Simulation summary

- monoclinic CuNbO3(110)/cubic PbSe(110): r2SCAN+rVV10 work of separation 0.683 J/m², shortest distance across 2.34 Å, interface dipole 1.23 eV
- orthorhombic LaFeO3(110) covered by tetragonal NbPd3(112): r2SCAN+rVV10 with HSE06 band edges (remark: this method failed a lab check: a barrier's change between two metals on one substrate) electron barrier 1.44 eV, hole barrier 2.22 eV
- CaSc2O4 (calcium scandium oxide) (Pnma, #62): r2SCAN magnetic moment 0.0 μB per atom
- hexagonal Zr(10-11)/cubic CaS(100), fit 2: r2SCAN+rVV10 (remark: this method failed a lab check: work of separation) work of separation 1.15 J/m²
- Mo0.75W0.25Te2/WSSe van der Waals heterostructure: HSE06 with r2SCAN's spin-orbit shift calculated lower sheet's gap 1.90 eV, calculated upper sheet's gap 1.33 eV
- WC-type MoP(0001)/cubic SnF3(111), fit 3: r2SCAN+rVV10 (remark: this method failed a lab check: work of separation) work of separation 1.74 J/m²
- tetragonal ZnGeP2(101)/rhombohedral B6P(01-12) junction: r2SCAN+rVV10 with HSE06 band edges valence offset (film less substrate) 1.28 eV, conduction offset (film less substrate) -0.0568 eV
- junction between InGaP (In content 50%) and InGaP (In content 31.25%) grown on GaAs(001): HSE06 + spin-orbit coupling electron barrier from the first layer into the second 0.0883 eV, hole barrier from the first layer into the second -0.0683 eV, calculated first layer's gap 1.94 eV, calculated second layer's gap 1.96 eV
- monoclinic ScNbO4(110)/orthorhombic RbO(001) junction, fit 2: r2SCAN+rVV10 with HSE06 band edges valence offset (film less substrate) -3.88 eV, conduction offset (film less substrate) -2.24 eV
- tetragonal Sn(110)/hexagonal Ru7B3(10-10): r2SCAN+rVV10 work of separation 3.07 J/m², shortest distance across 2.44 Å, contact potential -0.292 eV
- monoclinic Ta2O5(100)/cubic LaAlO3(110): r2SCAN+rVV10 work of separation 1.27 J/m², shortest distance across 1.92 Å, interface dipole 1.22 eV
- body-centered tetragonal In(110)/tetragonal Hf3Si2(100): r2SCAN+rVV10 work of separation 2.41 J/m², shortest distance across 2.66 Å, contact potential 0.594 eV